At the r2SCAN+U level, Ra2MoF8 (radium molybdenum fluoride) in C2/m shows a hole mass (along c) of 7.6 m_e.
At the r2SCAN+U level, Sr2InMoO6 (strontium indium molybdenum oxide) in P2_1/c shows a hole mass (at 13° from the normal to the bc plane) of 3.0 m_e, a hole mass (along b) of 3.7 m_e and a hole mass (at 13° from c) of 14 m_e.
At the r2SCAN level, Ac1 La1 O4 in Cm shows a hole mass (along b) of 2.4 m_e, a hole mass (at 3° from [10−1]) of 2.4 m_e and a hole mass (at 4° from [101]) of 9.9 m_e.
At the r2SCAN+rVV10 level, intermetallic Cs2HfBi2 in Ibam shows a hole mass (along c) of 0.15 m_e, a hole mass (along b) of 0.93 m_e and a hole mass (along a) of 2.7 m_e.
At the r2SCAN level, Ag2 Ba1 F2 Sr1 Te2 in P4mm shows a hole mass (in the ab plane) of 0.47 m_e and a hole mass (along c) of 46 m_e.
According to r2SCAN+rVV10, C9H18Cu2N7 in P-1 has a hole mass (at 19° from [10−1]) of 7.4 m_e, a hole mass (at 15° from the normal to the ac plane) of 15 m_e and a hole mass (at 17° from [101]) of 47 m_e.
At the r2SCAN level, Cu1 P1 S3 Tl1 in P2_1/c shows a hole mass (at 6° from c) of 3.8 m_e, a hole mass (along b) of 4.5 m_e and a hole mass (at 6° from the normal to the bc plane) of 8.0 m_e.
According to r2SCAN, As1 Ca1 O4 Rb1 in Cmcm has a hole mass (along c) of 1.1 m_e and a hole mass (along b) of 19 m_e.
At the r2SCAN level, SrGaOsO5 (strontium gallium osmium oxide) in C2/c shows a hole mass (at 3° from c) of 0.89 m_e, a hole mass (at 3° from the normal to the bc plane) of 9.5 m_e and a hole mass (along b) of 39 m_e.
At the r2SCAN level, WMn2P12 (tungsten manganese phosphide) in C2/c shows a hole mass (along b) of 0.77 m_e, a hole mass (at 23° from c) of 0.99 m_e and a hole mass (at 23° from the normal to the bc plane) of 2.8 m_e.
According to r2SCAN, Ag1 O5 Sb1 Si1 in Pnna has a hole mass (along c) of 7.0 m_e and a hole mass (along a) of 28 m_e.
At the r2SCAN+U level, Ba2NbVO6 (barium niobium vanadium oxide) in I4/mmm shows a hole mass (in the ab plane) of 6.0 m_e and a hole mass (along c) of 6.2 m_e.